Simulation summary

1L WS2 contacted by PdTe2
functional: r2SCAN+rVV10 with HSE06 band edges
remark: this method failed a lab check: a barrier's change between two contacts, against spectra
electron barrier height: 0.961 eV
hole barrier height: 1.106 eV

Cu(001) on HfO2(111) (baddeleyite structure)
functional: r2SCAN+rVV10 with HSE06 band edges
electron barrier height: 1.71 eV

ScGa2 on ZnTe(001)
functional: r2SCAN with HSE06 band edges
remark: this method failed its lab check
electron barrier height: 1.05 eV
hole barrier height: 0.91 eV

amorphous Nb0.9Nd0.1O2.4 on 4H-SiC
functional: r2SCAN with hybrid band edges
remark: a learned potential made the glass; this method failed a lab check: barrier for electrons; 4f levels left out
conduction band offset E_c(insulator) − E_c(semiconductor): -0.164 eV

MoSi2(001)/Si(110) interface
functional: hybrid DFT (HSE06)
remark: an idealized interface; the same calculation in r2SCAN failed its lab check
n-type Schottky barrier height: 0.70 eV
Schottky barrier height for holes: 0.45 eV

C2/c Ta6S(10-1) on P42/nmc HfO2(001)
functional: r2SCAN+rVV10 with HSE06 band edges
remark: this method failed a lab check: a barrier's change between two metals on one substrate
electron barrier height: 1.50 eV
hole barrier height: 4.80 eV

ScRu on 4H-SiC(000-1)
functional: r2SCAN with HSE06 band edges
remark: this method failed its lab check
electron barrier height: 1.95 eV
hole barrier height: 1.18 eV

Ho on CdSe(000-1)
functional: r2SCAN with HSE06 band edges
remark: this method failed a lab check: a barrier's change between two contacts on one III–V crystal; this method failed a lab check: a barrier's change between two nitrides or other such compounds on Si or Ge; 4f levels left out
electron barrier height: -0.43 eV
hole barrier height: 1.84 eV